Computed values

* Hf4MnBi2 [I4/mcm]: r2SCAN+rVV10 bulk modulus B 87 GPa
* BaSrCaWO₆(001) surface [#7], on: cation: r2SCAN (remark: with the H2O split) ΔE_ads(H₂O) at a metal/metalloid cation site -2.04 eV, adsorption energy difference (CO minus H₂O) at a metal or metalloid cation site 1.76 eV
* NbMn2P12 [C2/c]: r2SCAN+rVV10 computed direct band gap 0.35 eV
* Zr5NiSb9 [P4/n], (001) surface: RPBE RPBE adsorption energy of H -0.19 eV, RPBE adsorption energy of Cl -0.49 eV, RPBE adsorption energy difference E_ads(H) − E_ads(Cl) 0.30 eV